DFT results

[r2SCAN meta-GGA] Zr3Ir2PdZnGa2 in Amm2: g(EF) = 0.44 per eV per atom
[r2SCAN meta-GGA] La3Co2In3 in C2/m: (ρλ)_max (worst transport axis) = 40.8 ×10⁻¹⁶ Ω m²